Simulation summary

Crystal & Space group & Case & Method & Remark & Result \\
\hline
F-43m InSb containing 2.3×10²⁰ cm⁻³ of Be_In defects (1.56% of In sites) & - & regular array of uncharged dopant atoms, r2SCAN+rVV10-optimized cell of the undoped host, spin-orbit effects omitted & TASK on r2SCAN geometries & not checked against measurements & carrier group velocity at the Fermi surface divided by that of the pristine host band, corrected for the array's zone folding 0.99; spectral weight of the band crossing EF after unfolding 99 %; Be-derived fraction of the band at the Fermi level EF 0.2 %; wavefunction weight of the undoped band on the replaced atom at kF 0.3 % \\
In2O3:Pb (Ia-3, [Pb] = 4.8×10²⁰ cm⁻³, 1.56% of In sites) & - & ordered neutral dopants, site coordinated by 6 O, undoped-host r2SCAN lattice, point symmetry 2 & DFT-r2SCAN & not checked against measurements; another form is close in energy, and other methods may prefer it & spin-orbit correction to the Fermi energy measured from the conduction band minimum of the undoped host with rigid bands at the same electron density -0.001 eV \\
3C-gallium phosphide & - & nearest-neighbor V_P–Si_Ga pair, charge state +1, total spin 1/2, point group approx. Cs & r2SCAN on HSE06 geometries & this charge is never the stable one & total spin population on the Ga atoms 0.30 electrons; total spin population on the P atoms 0.32 electrons; total spin population on the Si atoms 0.38 electrons \\
cubic trinickel silicide & Pm-3m, No. 221 & one He atom captured by the Ni monovacancy & r2SCAN+rVV10 on rescaled r2SCAN geometries & not checked against measurements & log₁₀ cv for 50% He trapping at 100 °C (cv in vacancies per host atom) -40.7; log₁₀ cv for 50% He trapping at 400 °C (cv in vacancies per host atom) -22.5; log₁₀ cv for 50% He trapping at 800 °C (cv in vacancies per host atom) -14.0 \\
the reaction SiH3Cl* → SiH3* + Cl* on Ni/Si-terminated NiSi(111) precovered with 8.6 CO per nm² & - & 1.16 nm² cell & harmonic transition-state theory on optB88-vdW//rev-vdW-DF2 & the same calculation in rev-vdW-DF2 missed its lab check on clean surfaces' barriers; the surface itself rearranges; the barrier may be too high, as the path starts above the reactants' lowest state; the layer rearranges into a higher form than its reference, and a lower one may exist & log10 kf(200 °C) in s⁻¹ -10.4; log10 kf(300 °C) in s⁻¹ -6.6; log10 kf(400 °C) in s⁻¹ -3.9 \\
GeSe in the amorphous state & - & one He atom, guest in the most stable position of one cell, its centre 2.75 Å from the nearest atom of the empty glass, nearest guest–host pair He–Se at 2.82 Å & r2SCAN on r2SCAN+rVV10 geometries & not checked against measurements; a learned potential made the glass & E_sol (vs. free gas, < 0 if bound) 0.23 eV \\
a-Ga-Zn-O (cation ratio Ga:Zn = 1:1) & - & O atom (bonded to 1 Ga and 2 Zn; 2.72 Å from the defect) at interstitial H (charge +1; as a hydroxyl; nearest metals Zn at 2.5 Å, Ga at 2.5 Å, Ga at 2.5 Å, Ga at 2.6 Å and Zn at 2.8 Å) & DFT-r2SCAN & not checked against measurements; a learned potential made the glass; includes a lasting rearrangement of the glass; without the cell's charged background, about 0.2 eV higher per unit of positive charge; with the core hole its sign may differ & initial-state O 1s core-level binding energy shift relative to the O average in the defect-free film -0.52 eV; O 1s BE shift (initial state only, same atom, defective minus pristine) -0.24 eV \\
AlN(10-10) passivated with one NH2 group per top-layer Al and one H atom per top-layer N & - & reaction N-AlH2(NEtMe2)* + NH3 → N-AlH(NH2)(NEtMe2)* + H2 (co-reactant's ligand exchange; following N-H* + AlH3(NEtMe2) → N-AlH2(NEtMe2)* + H2; the grafted Al is bonded to one N and two NH2 of the surface), in-plane supercell area of 0.93 nm² & r2SCAN+rVV10 & a ligand had already left the adsorbed group, unlike in the equation; the reference surface relaxed to a lower form; the starting fragment isn't quite the equation's & position of the slab's highest filled level on the vacuum scale prior to the reaction step -5.25 eV; vacuum-aligned lowest empty level of the slab before the surface reaction -1.16 eV; energy of the slab's highest occupied state with respect to vacuum after reaction and desorption of any gaseous byproduct -5.04 eV; vacuum-aligned lowest empty level of the slab after reaction and purge of any gaseous product -0.98 eV \\